DFT results

DFT-r2SCAN predicts that Pt2Sn (Pnma) has an unscreened intraband plasma energy of 4.73 eV, a lowest principal unscreened plasma frequency of 4.32 eV, a −Re(ε)/Im(ε) at a wavelength of 633 nm of 0.10, a total solar absorptance of an opaque surface of 41 %, a visible transmittance T_vis at a film thickness of 10 nm of 25 % and a width of the energy range where the principal components of Re ε differ in sign of 0.00 eV. DFT-r2SCAN gives Ca2MgIn3 (Fmmm, no. 69) an unscreened intraband plasma energy of 3.72 eV, a lowest principal unscreened plasma frequency of 2.99 eV, a lowest plasmon frequency of 11.31 eV, a −Re(ε)/Im(ε) at a wavelength of 633 nm of 0.42, a total solar absorptance of an opaque surface of 36 % and a visible transmittance T_vis at a film thickness of 10 nm of 25 %. DFT-r2SCAN predicts that HfZr2C2 (C2/c, no. 15) has an unscreened intraband plasma energy of 3.78 eV, a lowest principal unscreened plasma frequency of 2.84 eV, a total solar absorptance of an opaque surface of 52 %, a visible transmittance T_vis at a film thickness of 10 nm of 33 % and an average interband dielectric loss factor ε″ over the 800–2500 nm band of 16. DFT-r2SCAN predicts that BaPdGaSn (R3m) has an unscreened intraband plasma energy of 4.17 eV, a lowest principal unscreened plasma frequency of 2.93 eV, a lowest plasmon frequency of 10.99 eV, a −Re(ε)/Im(ε) at a wavelength of 633 nm of 0.15, a total solar absorptance of an opaque surface of 48 % and a visible transmittance T_vis at a film thickness of 10 nm of 44 %. DFT-r2SCAN predicts that TaTcSi (P-62m) has an unscreened intraband plasma energy of 2.80 eV, a lowest principal unscreened plasma frequency of 2.31 eV, a lowest plasmon frequency of 22.70 eV, a total solar absorptance of an opaque surface of 46 %, a visible transmittance T_vis at a film thickness of 10 nm of 16 % and a width of the energy range where the principal components of Re ε differ in sign of 0.00 eV. r2SCAN+rVV10 predicts that Y3Se2 (P-3m1, no. 164) has an unscreened intraband plasma energy of 2.79 eV, a lowest principal unscreened plasma frequency of 2.43 eV, a lowest plasmon frequency of 15.54 eV, a −Re(ε)/Im(ε) at a wavelength of 633 nm of 0.52, a total solar absorptance of an opaque surface of 47 % and a visible transmittance T_vis at a film thickness of 10 nm of 50 %. DFT-r2SCAN predicts that SrInGe (P63/mmc, no. 194) has an unscreened intraband plasma energy of 2.10 eV, a lowest principal unscreened plasma frequency of 1.73 eV, a lowest plasmon frequency of 11.95 eV, a total solar absorptance of an opaque surface of 50 %, a visible transmittance T_vis at a film thickness of 10 nm of 22 % and a width of the energy range where the principal components of Re ε differ in sign of 0.00 eV. DFT-r2SCAN predicts that Sc2PdO (C2/m, no. 12) has an unscreened intraband plasma energy of 2.81 eV, a lowest principal unscreened plasma frequency of 1.97 eV, a lowest plasmon frequency of 10.04 eV, a −Re(ε)/Im(ε) at a wavelength of 633 nm of 0.19, a total solar absorptance of an opaque surface of 51 % and a visible transmittance T_vis at a film thickness of 10 nm of 48 %. DFT-r2SCAN predicts that BaSr3Nb4O12 (P4/mmm) has an unscreened intraband plasma energy of 4.73 eV, a lowest plasmon frequency of 2.21 eV, an energy width of the transparent range above the plasmon of 0.53 eV, a −Re(ε)/Im(ε) at a wavelength of 633 nm of 4.8, a total solar absorptance of an opaque surface of 35 % and a visible transmittance T_vis at a film thickness of 10 nm of 97 %. DFT-r2SCAN gives Sc4Ru3Al (P4/mmm, no. 123) an unscreened intraband plasma energy of 4.71 eV, a lowest plasmon frequency of 13.22 eV, a total solar absorptance of an opaque surface of 45 %, a visible transmittance T_vis at a film thickness of 10 nm of 28 %, a width of the energy range where the principal components of Re ε differ in sign of 0.00 eV and an average interband dielectric loss factor ε″ over the 800–2500 nm band of 24. DFT-r2SCAN predicts that LaRuIn5 (P4/mmm) has an unscreened intraband plasma energy of 4.34 eV, a lowest principal unscreened plasma frequency of 4.08 eV, a lowest plasmon frequency of 12.31 eV, a total solar absorptance of an opaque surface of 41 %, a visible transmittance T_vis at a film thickness of 10 nm of 19 % and a width of the energy range where the principal components of Re ε differ in sign of 0.00 eV. DFT-r2SCAN gives Eu3Rh4Al12 (P63/mmc) an unscreened intraband plasma energy of 1.95 eV, a lowest principal unscreened plasma frequency of 1.32 eV, a lowest plasmon frequency of 15.60 eV, a total solar absorptance of an opaque surface of 48 %, a visible transmittance T_vis at a film thickness of 10 nm of 26 % and a width of the energy range where the principal components of Re ε differ in sign of 0.00 eV.